Simulation summary

formula; symmetry; case; functional; result
Ta3Fe5; R32; -; DFT (r2SCAN); "electronic density of states near the Fermi level (within about 0.2 eV) 0.784 states/eV per atom; spin polarization around the Fermi energy -7.21 %; highest spin magnetic moment among all atomic sites 2.340 Bohr magnetons"
Ag3Cu4; I4/mmm; -2% biaxial strain in the (001) plane; DFT (r2SCAN); "electronic density of states near the Fermi level (within about 0.2 eV) 0.285 states/eV per atom; E_strained − E_unstrained 1.480 meV per atom; mean in-plane normal stress in the tension-positive convention -0.515 GPa"
TaMnAu6; C2/m; -; DFT (PBEsol); "electronic density of states near the Fermi level (within about 0.2 eV) 0.467 states/eV per atom; spin polarization around the Fermi energy -22.61 %; G_VRH 45.45 GPa; modulus of elasticity (Hill average) 125.7 GPa; highest spin magnetic moment among all atomic sites 4.086 Bohr magnetons; Poisson's ratio (Hill) 0.383"
ordered ScP0.8Sb0.2; R-3m; -; DFT (r2SCAN); electronic density of states near the Fermi level (within about 0.2 eV) 0.168 states/eV per atom